Calculated properties

H at an interstitial site in molybdenum disilicide (I4/mmm, No. 139) was studied in PBEsol + defect scattering theory (remark: not checked against measurements; only the initial slope, as a whole at.% may add far less; may not be converged with the cell's size), where its average residual resistivity per at.% over crystal directions, dilute limit equals 8.97 μΩ cm per at.%.
Within DFT-r2SCAN, interstitial O at the Σ5 (210)[001] symmetric tilt grain boundary in fcc Cu (one O atom per 0.14 nm² of GB area, tension normal to the GB at 0 K, lateral lattice parameters fixed, 30-site bicrystal, minimum width 3.6 Å, GB spacing 12 Å, strain relative to the length of the clean bicrystal) (remark: a rearranged structure's, as it gave way in part first, so it may depend much on the loading steps) is found to have a distance between the Cu-O neighbours that the load stretches most (at the highest stress) of 3.58 Å, a radius of the largest void, to the nearest nucleus (at the highest stress) of 2.3 Å and a largest lateral slip between neighbouring atoms (at the highest stress) of 2.0 Å.
An O atom (neighbours Ga at 1.85 Å (which has 4 O), In at 2.09 Å (5 O), In at 2.23 Å (5 O); 2.83 Å from the defect) at an O vacancy (charge +2; the missing O was bonded to 3 In and 1 Ga; nearest metals In at 2.2 Å, Ga at 2.2 Å, In at 2.4 Å, In at 2.9 Å and Zn at 3.5 Å) in amorphous InGaZnO4 was studied in LAK with a full core hole on r2SCAN geometries (remark: such values missed their lab check; a learned potential made the glass), where its O K-edge XAS onset shift vs. the same atom in the defect-free structure equals -0.15 eV and its change in oxygen K-edge X-ray absorption centroid energy from that of the same atom without the defect equals 0.18 eV.
a freestanding (001)-oriented ZrO$_{2}$ thin film 6 cation layers thick, cut from the ferroelectric orthorhombic Pca2_1 phase (polar axis c, with 1 × (O added as a peroxide) on each face per 27 Å² cell, faces named by its polarization as cut) was studied in PBEsol on r2SCAN+rVV10 geometries (remark: not checked against measurements; the film left that phase as it relaxed, and what it became depends on the search), where its surface excess energy per unit area relative to the parent crystal and gaseous O$_{2}$ at 0 K, averaged over both sides equals 1.406 J m⁻², its ΔE vs. bulk m-phase (P21/c) and free O$_{2}$ at 0 K equals 442.6 meV per cation and its vacuum level of the positively polarized surface relative to the negatively polarized surface equals -0.11 eV.